Calculations on H2O adsorbed on a full inhibitor layer of ethanethiol (bound by EtSH + OH* → C2H5S* + H2O; 3.3 per nm²) on amorphous HfO2 with 6.7 OH per nm² (1.19 nm² cell) with r²SCAN+rVV10 (remark: one patch of a glass that a learned potential made; the reference surface relaxed to a lower form) yield an adsorption entropy from harmonic vibrational frequencies at 250 °C and 1 bar of -143 J/(mol K).
Calculations on the reaction O-[C10H23Si]* + HfCl4 → O-HfCl3* + [C10H23Si]Cl at a full inhibitor layer of (dimethylamino)dimethyl(octyl)silane (bound by SiMe2(nOct)(NMe2) + H* → SiC10H23* + C2H7N; 2.8 per nm²) on amorphous SiO2 with 4.1 OH/nm² (1.45 nm² cell) with rev-vdW-DF2//r²SCAN+rVV10 (remark: not checked against measurements; one patch of a glass that a learned potential made; the slab has a lower form) yield an energy change of reaction from isolated reactants to adsorbed products of 1.53 eV and an overall reaction energy, separated reactants to separated products of 0.92 eV.
Calculations on the reaction Ru(EtCp)2 → C14H17Ru* + H* (by C-H scission; Ru(EtCp)2 = bis(ethylcyclopentadienyl)ruthenium) at a full inhibitor layer of pyridine (bound by pyridine → C5H4N* + H*; 2.0 per nm²), less one molecule per cell, on OH-terminated a-MoO3 (4.1 OH/nm²) as a model for molybdenum native oxide (1.46 nm² cell) with r²SCAN+rVV10 (remark: an unconfirmed saddle; its electronic state is in doubt; one patch of a glass that a learned potential made) yield a QTAIM charge of the reacting Mo atom at the transition state of 2.47 e, a QTAIM charge of the reacting O atom at the transition state of -1.17 e, a QTAIM charge of the reacting C atom at the transition state of -0.50 e and a QTAIM charge of the reacting H atom at the transition state of 0.46 e.
With rev-vdW-DF2//r²SCAN+rVV10, we obtain for the reaction [C8H20NSi]* + Ru(EtCp)2 → EtCp* + [C8H20NSi]Ru(EtCp)* (Ru(EtCp)2 = bis(ethylcyclopentadienyl)ruthenium) at a full inhibitor layer of (tert-butyl)(dimethylamino)dimethylsilane (bound by SiMe2(tBu)(NMe2) → SiC8H20N* + ½ H2; 1.9 per nm²) on bare (0001) face of ruthenium (1.57 nm² cell) (remark: not checked against measurements; from a constrained structure, not a true saddle) a transition-state energy referenced to the reactants at infinite separation of 5.37 eV and a transition-state energy relative to the adsorbed state of 6.12 eV.
Calculations on the reaction Ru(tmm)(CO)3 → Ru(tmm)(CO)2* + CO* (Ru(tmm)(CO)3 = tricarbonyl(trimethylenemethane)ruthenium) at a full inhibitor layer of benzenethiol (bound by PhSH → C6H5S* + ½ H2; 5.4 per nm²) on bare Cu(111) (1.48 nm² cell, gas at 10 Pa) with transition-state theory on optB88-vdW//r²SCAN+rVV10 (remark: not checked against measurements; a surface atom is drawn up, over an unknown barrier; from a constrained structure, not a true saddle; with estimated vibrations) yield a log10 of the surface reaction rate constant relative to the adsorbed state, k in s⁻¹, T = 250 °C of -13.3 and a log10 of the reactive sticking coefficient at 250 °C of -26.7.
Calculations on bis(cyclopentadienyl)nickel adsorbed on a full inhibitor layer of butanethiol (bound by BuSH → C4H9S* + ½ H2; 5.6 per nm²), less one molecule per cell, on bare TiN(100) (1.78 nm² cell) with transition-state theory on r²SCAN+rVV10 (remark: not checked against measurements; the reference layer relaxed to a lower form; with estimated vibrations) yield a 150 °C rate constant for desorption as the intact molecule, as log10(k/s⁻¹) of 12.2.
With transition-state theory on rev-vdW-DF2//r²SCAN+rVV10, we obtain for the reaction MoCl5 → MoCl4* + Cl* at a full inhibitor layer of octylphosphonic acid (bound by OctPO3H2 → PC8H18O3* + ½ H2; 5.4 per nm²), less one molecule per cell, on bare (110) face of tungsten (1.48 nm² cell, gas at 10 Pa) (remark: not checked against measurements; an inhibitor lifts off the surface, over an unknown barrier; from a constrained structure, not a true saddle; includes a rearrangement of the surface; other bonds change too; the adsorbed precursor is ionized, so this holds only at about one per cell; the inhibitors move aside, over an unknown barrier; the reference layer relaxed to a lower form; the top may be a constrained point on the way into the layer; the top may be too high; with estimated vibrations) a log₁₀ of the net reaction rate per surface site (s⁻¹) at 250 °C, side reactions ignored of -1.9, a log₁₀ of the net reaction rate per surface site (s⁻¹) at 400 °C, side reactions ignored of -1.7 and a log₁₀ of the net reaction rate per surface site (s⁻¹) at 550 °C, side reactions ignored of -1.6.
With HSE06-D3(BJ)//r²SCAN+rVV10, we obtain for H2 adsorbed on amorphous Si3N4 with 4.3 NH2 and 4.3 NH per nm², carrying the product of N-H* + Ru(dmpd)2 → N-Ru(dmpd)* + Hdmpd (1.16 nm² cell) (remark: not checked against measurements; one patch of a glass that a learned potential made; the precursor's own reaction is doubtful; the slab has a lower form) a molecular E_ads, negative for exothermic adsorption of -0.21 eV.